formula & symmetry & system & theory & remark & result \\
\hline
the reaction AlI3* + NiCl2* → AlClI3* + NiCl* on Al-terminated Ni2Al3(10-11) & - & - & r2SCAN+rVV10//rev-vdW-DF2 & this method puts whole depositions too far uphill; an adsorbate has partly split & reaction energy with each species adsorbed separately 0.47 eV \\
Si₂Cl₆* → 2 SiCl₃* at Si-terminated C54-TiSi₂(111) covered beforehand by 1.7 C₆H₆ per square nanometre & - & slab area 1.82 × 10⁻¹⁴ cm² per cell & RPBE//rev-vdW-DF2 & only an estimate, as no saddle converged & transition-state energy relative to the gas-phase reactant 1.72 eV \\
CN₄Si₂ & Aea2 & nickel interstitial & r2SCAN with HSE06 band edges & a lower state may be missing; a charge may not be stable; the carriers may be the host's own & lower limit of the stable charge states -3 e \\
cubic Dy₂O₃ & - & palladium interstitial & r²SCAN & this charge state isn't settled & Bader charge of the Pd atom in charge state +2 0.70 e \\
C dangling bond with three C back-bonds near the SiO₂-on-diamond(111) interface & - & 0.7 Å into the diamond from interface 2, total charge 0, reaction: C• + H2 → C-H + H & r2SCAN + transition-state theory with a kT/h prefactor & one path at one site in one model; not checked against measurements & log₁₀ of the forward reaction rate (s⁻¹) including zero-point energy at 125 °C 7.7; log₁₀ of the forward reaction rate (s⁻¹) including zero-point energy at 400 °C 10.1; log10(k_rev/s⁻¹) with zero-point energy correction at 125 °C 8.3; log10(k_rev/s⁻¹) with zero-point energy correction at 400 °C 10.4 \\
a single Sb adatom at a B step (with a triangular microfacet) of Cu(111) & - & - & transition-state theory on r2SCAN+rVV10 & this method missed its lab check on barriers; only a scale, as the barrier is under 3 kT & single-path rate of terrace migration by hopping at 25 °C 4.6e+11 s⁻¹; single-path rate of terrace migration by hopping at 100 °C 6e+11 s⁻¹; single-path rate of terrace migration by hopping at 250 °C 7.9e+11 s⁻¹; single-path rate of terrace migration by hopping at 400 °C 9.3e+11 s⁻¹ \\
fluorinated (111) surface of cubic bixbyite In₂O₃, 3.4 F atoms/nm² & - & ligand transfer F* + AlH(CH3)2 → H* + AlF(CH3)2, which hands H to a top In atom (originally bonded to 3 O and 3 F), periodic surface cell, 1.78 nm² in area & r2SCAN+rVV10 & - & zero-point vibrational energy correction to the TS energy, with separated reactants as the zero of energy 0.06 eV; zero-point energy correction to the reaction energy, from separated reactants to separated products -0.01 eV \\
InGaZnO₄ quenched into the amorphous state at 270 K ps⁻¹ & - & O atom (neighbours Zn at 2.05 Å (which has 4 O), In at 2.13 Å (5 O), In at 2.14 Å (5 O), In at 2.24 Å (5 O)), sample 8, generated by quenching, no defect introduced, smeared by 1 eV, energy axis anchored to the peak position measured for ZnO & r2SCAN with a full core hole & not checked against measurements; a learned potential made the glass & σ_peak (O K-edge absorption, 1st of 3 peaks) 1.25 Mb; X-ray absorption cross-section σ at the 2nd of 3 O K-edge peaks 0.71 Mb; σ_abs at the 3rd of 3 O K-edge peaks 0.50 Mb \\
surface reaction N₂H₄(ads) → 2 NH₂(ads) on Ru(10-15) with C₂H₅ preadsorbed at a coverage of 5.9 nm⁻² & - & slab area 1.35 × 10⁻¹⁴ cm² per cell & optB88-vdW//rev-vdW-DF2 & the same calculation in rev-vdW-DF2 missed its lab check on clean surfaces' barriers; the layer has a lower arrangement that the search missed; the layer rearranges into a higher form than its reference, and a lower one may exist; the search may have missed a lower arrangement of the layer & activation energy from the adsorbed reactant 0.46 eV; reverse activation energy relative to the separately adsorbed products 2.65 eV; ΔΔE_TS (covered − clean, each vs. gas phase) 1.24 eV \\
bilayer CdBr₂ in antiparallel alignment as it slides from the AbC AcB to the AbC BaC configuration & - & stacking order: bottom → top, anions: uppercase & r2SCAN+rVV10 & not checked against measurements & change in the potential step ΔV = V(vacuum above) − V(vacuum below) 12.2 mV; reversible 2D polarisation P⊥ (half the absolute change in perpendicular dipole moment per unit area) 0.054 pC/m; Eb 11.76 meV Å⁻²; sliding energy barrier 13.69 meV per unit cell; sliding energy barrier per unit area 1.006 meV Å⁻²; maximum interfacial shear stress between the sliding layers 223 MPa \\
bare cubic TaN(100), distorted & - & Si atom (bonded to 3 Cl, and to Ta of the surface) of intact adsorbed Si2Cl6, coverage 0.65 per nm² & PBEsol ΔSCF on r2SCAN+rVV10 geometries & its lab check passed, but had no case like this; the thin slab distorts; the surface is metastable, as it has a lower form; partly dissociated, with a bond stretched by over 18%; the slab is probably too thin, so it may be 0.4 eV off & Si 2p3/2 core-level binding energy (CLBE, Fermi-level reference, aligned to one measured peak) 101.95 eV \\
reactant-side minimum of Rh(acac)(CO) + H₂S = RhH(acac)(SH)(CO), a gas-phase oxidative addition & - & singlet; acac: acetylacetonate & ωB97X-D3(BJ) & - & entropy difference ΔS vs. free reactants (298 K, 1 bar) -148.2 J/(mol K); overall charge on the first reactant's atoms by Hirshfeld (stockholder) partitioning -0.20 e \\
gas-phase protolysis MoH(NH2)Cp2 + NH3 → Mo(NH2)2Cp2 + H2 & - & - & PBE0-D3(BJ)//ωB97X-D3(BJ) & the same calculation in ωB97M-V missed its lab check on transition metals' reaction enthalpies & ΔHr(T = 298 K) 63.2 kJ/mol \\
Si-I & - & complex of a substitutional boron dopant and a substitutional tellurium dopant, charge 0, spin 1/2, about Cs symmetry, nucleus: B with 3 Si at 2.07 Å and 1 Te at 2.40 Å, part of the defect, 4.24 Å from the atom with the most spin & HSE06 & the cell is far too small for this state; sensitive to the k-mesh; in a test radical the isotropic part was over 25% off the all-electron value & A(¹¹B) principal value (smallest in magnitude) -0.25 MHz; boron-11 HFC principal value (second largest in magnitude) -0.26 MHz; largest-magnitude principal value of A(¹¹B) 7.24 MHz; core polarisation term of the ¹¹B isotropic HFCC -3.28 MHz \\
Nb₄N₃ (niobium nitride) & I4/mmm & manganese interstitial & r²SCAN & not checked against measurements & E_sol(Mn) vs. bulk Mn 4.44 eV \\
Au & Fm-3m & complex of a substitutional tin dopant and a lattice vacancy, in the energetically most favorable arrangement on its migration route & GGA-PBEsol & a rival form or path lies close; this method missed its lab check & relaxation volume -2.8 Å^3 \\
metathesis reaction TaBr₅ + SiH(CH₃)₃ → TaHBr₄ + SiBr(CH₃)₃ in the gas phase & - & - & transition-state theory with Eckart tunneling on ωB97M-V//ωB97X-D3(BJ) & not checked against measurements & common logarithm of the high-pressure limiting rate coefficient in cm³ molecule⁻¹ s⁻¹ at 100 °C -20.8; common logarithm of the high-pressure limiting rate coefficient in cm³ molecule⁻¹ s⁻¹ at 200 °C -19.6; common logarithm of the high-pressure limiting rate coefficient in cm³ molecule⁻¹ s⁻¹ at 300 °C -18.8; common logarithm of the high-pressure limiting rate coefficient in cm³ molecule⁻¹ s⁻¹ at 400 °C -18.2 \\
one CO₂ molecule on suspended monolayer h-BN containing an 16-atom pore of four rings fused as in pyrene, edged by 10 atoms each terminated with one H & - & relaxed defect asymmetric between its two sides, one designated the upper & RPBE-D3(0) on r2SCAN+rVV10 geometries & r2SCAN+rVV10 missed its lab check on the few such cases measured; partly strain, at r2SCAN+rVV10's lattice constant & ΔE‡ for permeation from the upper-side physisorbed minimum 0.046 eV \\
thermal ALD of CuAl2 on Al/Cu-terminated θ-CuAl2(101) from Cu(dmap)2, then AlCl3, then H2 & - & doses: 10 Pa for 2 s then 100 Pa for 10 s then 100 Pa for 10 s, with 5 s purges, dmap: 1-dimethylamino-2-propoxide & a mean-field microkinetic model on RPBE//rev-vdW-DF2 (worse than guessing on published processes) & this model missed its lab check; the precursor already loosens a ligand as it lands; the model has no sink for the precursor's carbon, so any that stays limits growth; saturation is unsure, as dense layers rebuild the surface; no growth of CuAl2; that may be false, as this functional puts deposition too far uphill & net Al GPC at 400 °C -0.12 atoms/nm²; net Cu GPC at 400 °C -0.058 atoms/nm² \\
atomic I adsorbed on Si-terminated MnP-type RhSi(011) (axes b < a < c) precovered with 8.8 I per nm² & - & slab area 1.58 × 10⁻¹⁴ cm² per cell & RPBE//rev-vdW-DF2 & the same calculation in rev-vdW-DF2 missed its lab check on clean surfaces; the layer rearranges into a higher form than its reference, and a lower one may exist & ΔE_ads (negative for stable adsorption) -0.01 eV; ΔΔE_ads vs. clean surface (positive = weaker binding) 1.90 eV \\
ordered Hf₀.₅Zr₀.₅O₂ & Pc & complex of silicon substituting for hafnium and tungsten substituting for hafnium, polar orthorhombic phase, Hf and Zr in alternate (001) planes, charge 0, spin 1, about C1 symmetry, nucleus: O with 1 W at 2.06 Å, 1 Hf at 2.10 Å and 1 Zr at 2.14 Å, 2.06 Å from the atom with the most spin & HSE06 & - & isotropic ¹⁷O hyperfine constant A_iso 2.50 MHz; ¹⁷O dipolar hyperfine coupling T (A∥ = a_iso + 2T) 2.20 MHz; eQV_zz/h at the ¹⁷O nucleus 2.37 MHz; EFG asymmetry parameter η 0.84; net spin within the atom's Voronoi cell 0.078 electrons; site-projected net spin of s character (PAW sphere) -0.001 electrons \\
antiferrodistortive O₃SrTi & - & cobalt substituting for titanium, charge 0, spin 1/2, about C1 symmetry, nucleus: Ti with 6 O at 1.89 to 2.04 Å, 3.89 Å from the atom with the most spin & PBEsol on HSE06 geometries & some of the distortion may be the host's own & net spin within the atom's Voronoi cell -0.003 electrons \\
a-InGaZnO (In:Ga:Zn = 1:3:2) & - & Ga atom (with a share of the trapped electrons; neighbours O at 1.88, 1.90 and 2.03 Å; nearest metal Zn at 2.47 Å; 1.57 Å from the defect) at an O vacancy with one H 3.9 Å away (charge -1; as H on metal; the missing O was bonded to 1 Ga and 3 Zn; the metals nearest to the vacant site are Ga at 1.6 Å, Zn at 1.6 Å, Ga at 2.0 Å, Ga at 3.2 Å and Ga at 3.3 Å) & HSE06 on r2SCAN geometries & such values missed their lab check; a learned potential made the glass; it may ionize in a larger cell; metals trap two of the electrons, and in HSE06 such forms are almost never as stable as charge +1; the sign means little, as η is near 1 & ⁷¹Ga QCC (C_Q) -22.9 MHz; EFG asymmetry parameter η 0.87 \\
ferroelectric LiO₃Ta & R3c & rhenium substituting for tantalum & r2SCAN with HSE06 band edges & spin-orbit coupling matters here, and is left out; less sure for a partly filled d or f shell; the host's gap is unsure & transition level ε(2+/+) measured from the VBM 2.92 eV; transition level ε(2+/+) measured down from the CBM 2.52 eV \\
4H-SiC & P63mc & Ge on Si's site next to Mg on Si's site, on the hexagonal site of Si and the quasi-cubic site of Si, net spin 1 μB at charge -1 and 0 μB at charge -2 & DD-r2SCAN & the pair isn't bound at some charges & generalized coordinate change ΔQ, charge states -1/-2 0.85 amu^½ Å; largest shift in atomic position between the relaxed -1 and -2 charge states 0.07 angstrom \\
insertion SiH(CH₃)₃(g) + SiCl₂(g) → CH₃SiH(CH₃)SiCl₂CH₃(g) & - & - & r2SCAN-D4//ωB97X-D3(BJ) & - & ΔHr(T = 298 K) -168.0 kJ/mol \\
hydroxylated bixbyite Y₂O₃(111) substrate with 3.1 × 10¹⁴ bridging OH groups/cm² & - & C atom (in CH3O3S; bonded to 3 H and S) of the adsorbed product of the step OH* + MeSO3H → O3SMe* + H2O, adsorbed at a surface density of 0.52 × 10¹⁴ per cm² & HSE06 ΔSCF on r2SCAN+rVV10 geometries & its lab check passed, but had no case like this; the product may have lower forms & C 1s core ionization energy (relative to the vacuum level of the surface with no adsorbate, calibrated using one experimental peak) 290.87 eV \\
wurtzite ZnO with Y on 4.17% of the cation sites and compensating vacancies on 2.08% of the cation sites & - & stress-free, one quasi-random Zn45Y2O48 cell, single domain & GGA-PBEsol & not checked against measurements & piezoelectric coefficient e33 1.35 C/m²; piezoelectric coefficient e31 -0.51 C/m²; piezoelectric coefficient e15 -0.44 C/m²; effective piezoelectric stress coefficient e31,f of a clamped film -1.18 C/m² \\
the gas-phase protolysis Ni(NH2)Cl + NH3 → Ni(NH2)2 + HCl & - & - & collision-limit rate theory on PW6B95-D3(BJ)//ωB97X-D3(BJ) & the same calculation in ωB97M-V missed its lab check on rates; no saddle was found, and the real rate may be far lower & log10 of an upper bound on the high-pressure-limit rate coefficient in cm³ molecule⁻¹ s⁻¹ at 100 °C -24.6; log10 of an upper bound on the high-pressure-limit rate coefficient in cm³ molecule⁻¹ s⁻¹ at 200 °C -21.4; log10 of an upper bound on the high-pressure-limit rate coefficient in cm³ molecule⁻¹ s⁻¹ at 300 °C -19.3; log10 of an upper bound on the high-pressure-limit rate coefficient in cm³ molecule⁻¹ s⁻¹ at 400 °C -17.8 \\
WO₂Cl₂* → WO₂Cl* + Cl* on Si-terminated tetragonal WSi₂(112) with 14.5 preadsorbed Si atoms/nm² & - & slab area 1.24 × 10⁻¹⁴ cm² per cell & rev-vdW-DF2 & this method missed its lab check on clean surfaces' barriers; the surface itself rearranges; the search may have missed a lower arrangement of the layer & activation energy from the adsorbed reactant 0.34 eV \\
gaseous SiF(NH3) & - & name: amminefluorosilicon & binary-encounter-Bethe (BEB) theory on G0W0 levels//ωB97X-D3(BJ) & not checked against measurements & electron energy at the ionization cross section maximum 68 eV \\
monoclinic HfO2(010) between TiN(001) electrodes with 7.5 more O per nm² & - & Hf atom (bonded to 6 O at 1.99 to 2.17 Å; 2.0 Å from the defect's centre; 3.1 Å into the monoclinic HfO2(010) from the electrode's outer plane) at an O vacancy (4.1 Å into the monoclinic HfO2(010) from the electrode's outer plane) in a stack & PBEsol ΔSCF on r2SCAN geometries & atoms' shifts narrowly missed their lab check; one small model of the interface; includes a wider rearrangement of the stack; atoms move off their sites; the defect has rebonded away from its first site; a lower structure may be missing; the shift's zero is unsure by a few tenths of an eV; the frozen core made Hf's shifts 21% too large in test molecules & ΔEB(Hf 4f) with respect to the mean EB 3 to 5.5 Å from the metal in monoclinic HfO₂(010) without the defect 0.12 eV; initial-state contribution to the Hf 4f core-level shift relative to the average line 3 to 5.5 Å from the metal in defect-free monoclinic HfO₂(010) 0.14 eV; Hf 4f core-level shift due to final-state effects, taking as reference the mean line 3 to 5.5 Å from the metal in the defect-free monoclinic HfO₂(010) film -0.02 eV \\